Computed values

DFT-r2SCAN gives CuGeAs (space group F-43m, No. 216) a lowest optical phonon at the zone centre (negative if imaginary) of 70.21 cm⁻¹.

vdW-DF-cx gives Th2AlH4 (space group I4/mcm) a density of states within about 0.4 eV of the Fermi level of 0.297 states/eV per atom.

AM05+U predicts that CaCrF<sub>4</sub> (space group I4/mcm, No. 140) (nonmagnetic calculation) (remark: doubtful: it includes the strain energy of another functional's geometry) has an energy relative to the ferromagnetic start of 3600 meV per Cr atom.

DFT-PBE gives CaCdGeSe<sub>3</sub> (space group P-6, No. 174) a density of states within about 0.2 eV of the Fermi level of 0.447 states/eV per atom, a shear modulus (Hill average) of 9.55 GPa, a Young's modulus (Hill average) of 26.61 GPa, an elastic constant C11 of 61.07 GPa, an elastic constant C12 of 43.52 GPa and an elastic constant C13 of 19.48 GPa.

DFT-PBE predicts that VZr<sub>2</sub>N<sub>3</sub> (space group I4/mmm, No. 139) has a resistivity times mean free path, ρλ (mean over directions) of 10.53 10⁻¹⁶ Ω m², a resistivity times mean free path, ρλ (in the basal plane) of 8.049 10⁻¹⁶ Ω m² and a resistivity times mean free path, ρλ (along c) of 27.36 10⁻¹⁶ Ω m².

SevenNet-l3i5 (machine-learned potential) predicts that YSc3AlInAs6 (space group Pmm2) has an energy of formation of -0.90 eV per atom.

PW91 predicts that In2AlN3 (space group Cmc21) (-2.4% biaxial strain in the (100) plane, other dimensions held) has a mean electron mass of 0.14 electron masses.

rev-vdW-DF2 predicts that CuGaO<sub>2</sub> (space group Cmc2<sub>1</sub>, No. 36) has a longest distance from O to its first shell of neighbours of 2.113 Å.

DFT (LDA) predicts that CoNiAl<sub>2</sub> (space group P4/mmm, No. 123) (-1.2% isotropic strain within the (100) plane) has a volume of 11.0 Å³ per atom.

DFT (LDA) gives Nb<sub>2</sub>TaCN<sub>2</sub> (space group I4mm, No. 107) (in the unit cell of Nb<sub>2</sub>VCN<sub>2</sub>) a computed band gap of 0.00 eV.

r²SCAN+rVV10 predicts that Ni4GeSi3 (space group Pm) (remark: doubtful: it includes the strain energy of another functional's geometry) has an energy of formation of -0.44 eV per atom.

DFT-PBEsol predicts that Hf<sub>2</sub>TaTiN<sub>4</sub> (space group Cmmm, No. 65) has a volume of 10.7 Å³ per atom.